At the BEEF-vdW on rev-vdW-DF2 geometries level, an ordered monolayer of the phosphonic acid C11H26NO3P (R-PO(OH)2 → RPO3H* + ½ H2, R = 11-aminoundecyl) on clean Ir(111) single-crystal surface (molecular coverage 5.24 nm⁻², 1 per periodic cell) (remark: not checked against measurements) shows a substrate workfunction (WF) before SAM deposition of 5.72 eV.

At the r2SCAN+rVV10 level, a Hf atom (bonded to 4 N, and to 2 O of the surface) of intact adsorbed Hf(NMe2)4 on β-Ga2O3 (010) surface without adsorbates (surface coverage 0.73 nm⁻²) (remark: the surface is metastable, as it has a lower form; partly dissociated, with a bond stretched by over 18%; a bond of the surface opens) shows a smallest bond length d(Hf–N) of 2.10 angstrom, a longest Hf-N bond distance of 2.52 angstrom, a shortest Hf–O_surf bond distance of 2.05 angstrom, a longest Hf–O(surf) bond length of 2.14 angstrom and a vertical position with respect to the top non-H surface atom prior to adsorption of 1.6 angstrom.

According to r2SCAN-D4//ωB97X-D3(BJ), the gas-phase protolysis SiH3OCH3 + H2 → SiH4 + CH3OH has an enthalpy of reaction at 298 K of 79.1 kJ mol⁻¹.

At the LAK on r2SCAN geometries level, a Ga atom (bonded to 4 O; 3.86 Å from the defect) at an O vacancy (charge +2; the missing O was bonded to 1 In and 2 Ga; nearest metals Ga at 2.1 Å, In at 2.1 Å, Ga at 2.2 Å, Ga at 2.6 Å and Ga at 3.4 Å) in amorphous In-Ga oxide (In:Ga = 1:2) (remark: such values missed their lab check; a learned potential made the glass) shows a ⁷¹Ga C_Q of 21.8 MHz.

According to r2SCAN on r2SCAN+rVV10 geometries, intact adsorbed Hf(NEtMe)4 on β-Si3N4 (0001) surface without adsorbates (surface coverage 0.67 nm⁻²) (remark: the surface is metastable, as it has a lower form; partly dissociated, with a bond stretched by over 18%) has a ΔE_vac (adsorbate-covered minus adsorbate-free surface) of -1.40 eV.

At the r²SCAN level, a Ge dangling bond (backed by two Si and one Ge) near the interface of SiO2 on relaxed Si0.5Ge0.5(001) (0.5 Å into the Si0.5Ge0.5 from interface 2, total charge 0, reaction: Ge• + HF → Ge-F + H) (remark: one path at one site in one model; the released atom ends up bonded, not free; not checked against measurements) shows a formation energy of the initial state from the neutral dangling bond and gas-phase HF of -0.16 eV, an ETS − E(DB⁰) − E(HF, gas) of 0.93 eV and an energy of the reaction-path end point relative to the neutral dangling bond and HF at infinite separation of -0.28 eV.

At the HSE06 ΔSCF on r2SCAN+rVV10 geometries level, a C atom (in C4F5; bonded to 2 C and F; C-C 1.35 to 1.43 Å, C-F 1.37 Å) of reacted hexafluorobutadiene (split into F (on Hf) and C4F5 (on O)) on hydroxylated monoclinic HfO2(-111), with 2.3 terminal OH, 2.3 bridging OH and 2.3 H2O per nm² (coverage 0.76 per nm²) (remark: its lab check passed, but had no case like this; other products may be lower) shows an EB(C 1s) (adsorbate-free surface E_vac = 0, calibrated to one experimental line) of 291.51 eV.

According to r2SCAN+rVV10, the band of the rock of CH3 bonded to Si (mixed with the bend of OH bonded to two Al; the highest in wavenumber of 3 such; 3 modes per cell) at the reacting site before the step O-SiMe3* + TiCl4 → O-TiCl3* + SiMe3Cl (earlier: SiMe3(NMe2) binds at O-H and loses NMe2 as HNMe2) on hydroxylated α-Al2O3(0001), with 15.3 bridging OH per nm² (1.4 nm² cell) (remark: such values missed their lab check in r2SCAN+rVV10) has an intensity-weighted mean harmonic frequency of 839 cm⁻¹ and an ω_harm (D in place of H) of 714 cm⁻¹.